With r2SCAN, we obtain for GaZnBa (space group Cmce) a 4p-projected electron count per Ga site in the occupied bands of 3.1 and a DOS-weighted average of E − E_F over occupied Ga 4p states of -1.65 eV.
With r2SCAN+rVV10, we obtain for PaGdTe4 (space group Imm2) a 5d-projected electron count per Gd site in the occupied bands of 2.1, a 4f-projected electron count per Gd site in the occupied bands of 7.1, a DOS-weighted average of E − E_F over occupied Gd 4f states of -6.04 eV, a 6d-projected electron count per Pa site in the occupied bands of 2.8, a 5f-projected electron count per Pa site in the occupied bands of 1.8 and a DOS-weighted average of E − E_F over occupied Pa 5f states of -1.34 eV.
Calculations on USc2K2S6 (space group C2/m) with r2SCAN+rVV10 yield a 3p-projected electron count per S site in the occupied bands of 4.8 and a S 3p-band center vs. VBM (occupied states) of -2.86 eV.
With r2SCAN+rVV10, we obtain for PaInNaCl6 (space group P-31c) a 3p-projected electron count per Cl site in the occupied bands of 5.4 and a Cl 3p-band center vs. VBM (occupied states) of -4.12 eV.
With r2SCAN, we obtain for Rh2Y2La (space group Cmcm) a 5d-projected electron count per La site in the occupied bands of 2.2, a DOS-weighted average of E − E_F over occupied La 5d states of -2.28 eV, a 4f-projected electron count per La site in the occupied bands of 0.2, a DOS-weighted average of E − E_F over occupied La 4f states of -2.21 eV, a 4d-projected electron count per Y site in the occupied bands of 1.8 and a DOS-weighted average of E − E_F over occupied Y 4d states of -2.09 eV.
With r2SCAN+rVV10, we obtain for TaCuK2S4 (space group Fddd) a 3p-projected electron count per K site in the occupied bands of 6.0, a K 3p-band center vs. VBM (occupied states) of -13.48 eV, a 3d-projected electron count per Cu site in the occupied bands of 9.7, a Cu 3d-band center vs. VBM (occupied states) of -1.75 eV, a 5d-projected electron count per Ta site in the occupied bands of 3.8 and a 3p-projected electron count per S site in the occupied bands of 4.8.
Calculations on HfZrRuIr (space group F-43m) with r2SCAN yield a 5d-projected electron count per Ir site in the occupied bands of 7.9 and a DOS-weighted average of E − E_F over occupied Ir 5d states of -3.90 eV.
Calculations on InSr2GeSe5 (space group Cmc21) with r2SCAN+rVV10 yield a 5s-projected electron count per In site in the occupied bands of 1.1, a DOS-weighted average of E − E_F over occupied In 5s states of -6.66 eV, a 5p-projected electron count per In site in the occupied bands of 1.6, a 4s-projected electron count per Ge site in the occupied bands of 1.5, a DOS-weighted average of E − E_F over occupied Ge 4s states of -9.33 eV and a 4p-projected electron count per Ge site in the occupied bands of 2.2.
With r2SCAN+rVV10, we obtain for CsRb3K2I6 (space group C2/m) a 5p-projected electron count per I site in the occupied bands of 5.7 and an I 5p-band center vs. VBM (occupied states) of -0.47 eV.
With r2SCAN, we obtain for Gd3Tl5 (space group Cmcm) a 6p-projected electron count per Tl site in the occupied bands of 2.0 and a DOS-weighted average of E − E_F over occupied Tl 6p states of -2.37 eV.
Calculations on Ga3RhSr4 (space group Pmm2) with r2SCAN yield a 4d-projected electron count per Rh site in the occupied bands of 8.8, a DOS-weighted average of E − E_F over occupied Rh 4d states of -1.91 eV, a 4s-projected electron count per Ga site in the occupied bands of 1.4, a DOS-weighted average of E − E_F over occupied Ga 4s states of -6.02 eV, a 4p-projected electron count per Ga site in the occupied bands of 2.8 and a DOS-weighted average of E − E_F over occupied Ga 4p states of -1.57 eV.
Calculations on CuHf4P (space group P4/mcc) with r2SCAN yield a 5d-projected electron count per Hf site in the occupied bands of 3.1, a DOS-weighted average of E − E_F over occupied Hf 5d states of -1.82 eV, a 3d-projected electron count per Cu site in the occupied bands of 9.6, a DOS-weighted average of E − E_F over occupied Cu 3d states of -3.67 eV, a 3p-projected electron count per P site in the occupied bands of 3.6 and a DOS-weighted average of E − E_F over occupied P 3p states of -4.65 eV.